Calculated properties

α-sodium monouranate, Mg(Na), 1 in 8 by r2SCAN meta-GGA → total magnetization of the cell 1 μB, maximum atom-resolved spin moment 0.225 μB
LaTl2P2S7 in C2/m, V(P)⁰ (next to 4 S), 24-atom cell by DFT-LDA (remark: doubtful) → total magnetization of the cell 0.333 μB, maximum atom-resolved spin moment 0.141 μB
BaCaCuBiO5 in P4mm, K(Ca), 1 in 4 by GAM (remark: doubtful) → total magnetization of the cell 0.518 μB
yttrium fluoroselenide in P63/mmc, As(Se), 1 in 8 by r2SCAN+SOC (remark: doubtful: the moment doesn't fit the electron count, so bands are partly filled on this k-mesh) → total magnetization of the cell 0.754 μB, maximum atom-resolved spin moment 0.238 μB, magnitude of the largest atomic orbital magnetic moment 0.016 μB
Mo3InS3 in P63/m, neutral Mo-on-In antisite, 28-atom cell by DFT (PBEsol) → total magnetization of the cell 5 μB, maximum atom-resolved spin moment 2.503 μB
Cs2KMoF6 in Fm-3m, Ba(Cs), 1 in 6 by DFT (PBEsol) → total magnetization of the cell 8 μB, maximum atom-resolved spin moment 1.874 μB
stannite-type CuMn2InSe4, Fe(Mn), 1 in 8 by DFT (PBEsol) → total magnetization of the cell 1 μB, maximum atom-resolved spin moment 3.996 μB
DyAg2In in Fm-3m, V(Dy)⁰, 32-atom cell by DFT (PBEsol) → total magnetization of the cell 33.48 μB, maximum atom-resolved spin moment 4.713 μB
boron monoselenide, C(B) in a sheet, 1 in 32 by r2SCAN+D3(BJ)-ATM (remark: doubtful: the moment doesn't fit the electron count, so bands are partly filled on this k-mesh) → total magnetization of the cell 0.500 μB, maximum atom-resolved spin moment 0.093 μB
Cs2TeI4 in I4/mmm, V(Cs)⁰, 28-atom cell by r2SCAN meta-GGA → total magnetization of the cell 1 μB, maximum atom-resolved spin moment 0.111 μB
RbLiAg2Br4 in I222, Zn(Ag), 1 in 8 by r2SCAN meta-GGA → total magnetization of the cell 1 μB, maximum atom-resolved spin moment 0.223 μB
BaSrS2O8 in P-3m1, La substituting for Sr, 25% La by EV93 → total magnetization of the cell 1.042 μB, maximum atom-resolved spin moment 0.372 μB
Cs2CaSe2 in C2/c, P substituting for Se, 1 in 12 by vdW-DF2 → total magnetization of the cell 1.001 μB, maximum atom-resolved spin moment 0.316 μB
MgMnO2 in C2/m, V(Mg)⁰, 32-atom cell by r2SCAN+rVV10 → total magnetization of the cell 2 μB, maximum atom-resolved spin moment 4.334 μB
InAlSb2 in R3m, Ge substituting for Al (site 2 of 2), 1 in 8 by AK13 (remark: doubtful: the moment doesn't fit the electron count, so bands are partly filled on this k-mesh) → total magnetization of the cell 0.555 μB, maximum atom-resolved spin moment 0.074 μB
Al2GeS in I-42d, As(Ge), 1 in 8 by optB88-vdW (remark: doubtful) → total magnetization of the cell 0.002 μB, maximum atom-resolved spin moment 0.000 μB
Ca4IrO6 in R-3c, Al(Ir), 1 in 4 by HSE06 hybrid DFT → total magnetization of the cell 4 μB
magnesium germanium arsenide in I-42d, vanadium incorporated on the Mg sublattice, 1 in 10 by r2SCAN meta-GGA → total magnetization of the cell 3 μB, maximum atom-resolved spin moment 2.376 μB
WMoS3Se in P-6m2, Ti(W) (site 2 of 2), 1 in 6 by r2SCAN+D3(BJ) (remark: doubtful) → total magnetization of the cell 0.256 μB, maximum atom-resolved spin moment 0.065 μB
Ca4SmB3O10 in Cm, La(Ca) (site 1 of 2), 1 in 8 by DFT (PBEsol) → total magnetization of the cell 11 μB, maximum atom-resolved spin moment 5.265 μB
copper sulfate, V(Cu)⁰ in a sheet, 24-atom cell by DFT-LDA → total magnetization of the cell 1 μB, maximum atom-resolved spin moment 0.554 μB
magnesium scandium selenide spinel, Mg(i)⁰, 28-atom cell by rSCAN (remark: doubtful) → total magnetization of the cell 0.488 μB, maximum atom-resolved spin moment 0.084 μB
MnGaGe in P4/nmm, Ag(Mn), 1 in 8 by PBEsol+SOC (remark: doubtful: the result may owe much to the strain of another method's geometry) → total magnetization of the cell 16.63 μB, maximum atom-resolved spin moment 2.641 μB
3R-silver aluminate, Ta(Ag), 1 in 7 by DFT (PBEsol) → total magnetization of the cell 2 μB